{"compound": "Co4Cu3Al7", "space_group": "P3m1, no. 156", "method": "r2SCAN meta-GGA", "calculated band gap [eV]": 0.0}
{"compound": "ordered PbHf0.5Ti0.5O3", "space_group": "P4mm, no. 99", "system": "(100)-plane biaxial strain: +1.5%", "method": "DFT (PBE)", "lowest optical phonon at the zone centre (negative if imaginary) [cm⁻¹]": 39.32, "mean electronic relative permittivity": 6.148, "long-wavelength refractive index (mean over directions)": 2.479}
{"compound": "Lu2CdS4", "space_group": "Fd-3m, no. 227", "method": "MACE-MPA-0 (machine-learned potential)", "shear modulus (Hill average) [GPa]": 21.79, "Young's modulus (Hill average) [GPa]": 58.86, "elastic constant C11 [GPa]": 86.81, "elastic constant C12 [GPa]": 54.90, "elastic constant C44 [GPa]": 26.86, "Poisson's ratio (Hill average)": 0.350}
{"compound": "VNb", "space_group": "P21/m, no. 11", "method": "DFT (PBEsol)", "lowest optical phonon at the zone centre (negative if imaginary) [cm⁻¹]": 116.8}
{"compound": "PtAg3", "space_group": "Pm-3m, no. 221", "system": "under biaxial strain of +2.25% in the (001) plane, other dimensions fixed", "method": "EAM (force field)", "lowest optical phonon at the zone centre (negative if imaginary) [cm⁻¹]": 82.36}
{"compound": "La2PbHfO6", "space_group": "R-3, no. 148", "system": "pressure: 2 GPa", "method": "DFT (PBE)", "hole mass (harmonic mean over directions) [m_e]": 0.930}
{"compound": "YAl2N3", "space_group": "C2/c, no. 15", "method": "mBJ", "hole mass (harmonic mean over directions) [m_e]": 0.655}
{"compound": "ordered Na0.5Li0.5MgF3", "space_group": "Amm2, no. 38", "method": "r2SCAN meta-GGA", "lattice constant a [Å]": 7.252, "lattice constant b [Å]": 2.940, "lattice constant c [Å]": 9.608, "density [g/cm³]": 3.121, "mean distance to the nearest neighbour [Å]": 1.999, "shortest distance from Li to its first shell of neighbours [Å]": 1.970}
{"compound": "Sn2GeSi", "space_group": "R3m", "method": "GFN1-xTB (tight binding)", "elastic constant C44 [GPa]": 22.22, "Poisson's ratio (Hill average)": 0.337, "Vickers hardness (empirical estimate) [GPa]": 3.798, "longitudinal speed of sound in a polycrystal [km/s]": 4.504, "transverse speed of sound in a polycrystal [km/s]": 2.235, "elastic Debye temperature [K]": 246.3}
{"compound": "ScZn2Ge2", "space_group": "I4/mmm, no. 139", "method": "r2SCAN meta-GGA", "density [g/cm³]": 6.084, "mean distance to the nearest neighbour [Å]": 2.613, "lattice constant a [Å]": 3.898, "lattice constant c [Å]": 11.53, "mean distance from the Sc site to its 16 nearest neighbours [Å]": 3.250}
{"compound": "PdPtTe2", "space_group": "P-3m1, no. 164", "method": "PET-OMat-S (machine-learned potential)", "elastic constant C44 [GPa]": 13.97, "Poisson's ratio (Hill average)": 0.410, "longitudinal speed of sound in a polycrystal [km/s]": 3.418, "transverse speed of sound in a polycrystal [km/s]": 1.335, "elastic Debye temperature [K]": 160.3}
{"compound": "ZnLu2O4", "space_group": "I4/mmm, no. 139", "method": "SCAN", "electron effective mass [m_e]": 0.35}